DFT results

With BLYP, we obtain for dhcp La (P6_3/mmc) a spin moment of La of 0.00 μB.
With MS2, we obtain for C15 LaRu2 (Fd-3m) a spin moment of La of 0.01 μB and a spin moment of Ru of 0.14 μB.